Simulation summary

freestanding (-101)-oriented monoclinic HfO2 (P21/c) thin film with a thickness of 8 cation layers, 35 Å² surface cell, 4 H2O added to each of the top and bottom faces | one-shot HSE06 on r2SCAN+rVV10 orbitals and geometries (remark: not checked against measurements; some molecules are loosely bound and turn easily; sensitive to the arrangement of H) | change in ionisation energy from the bare film (from the bulk band edge, mean of both faces): -0.94 eV
a free-standing (101) film of 4 cation layers cut from polar orthorhombic (Pca21) Hf0.5Zr0.5O2, polar axis c, Hf and Zr in alternate planes, with 3 H2O taken up on each face and 1 × (H⁺ taken off on the positive face and H⁺ added on the negative face) per 37 Å² cell | one-shot HSE06 on r2SCAN+rVV10 orbitals and geometries (remark: not checked against measurements; sensitive to the arrangement of H) | change in ionisation energy from the bare film (from the bulk band edge, mean of both faces): -0.15 eV
antipolar Pbca ZrO2 (100) slab in vacuum (6 cation layers), 1 adsorbed HF per face per 27 Å² surface unit cell, indices based on a 10.1 × 5.3 × 5.1 Å unit cell | one-shot HSE06 on r2SCAN+rVV10 orbitals and geometries (remark: not checked against measurements; sensitive to the arrangement of H) | change in ionisation energy from the bare film (from the bulk band edge, mean of both faces): 0.55 eV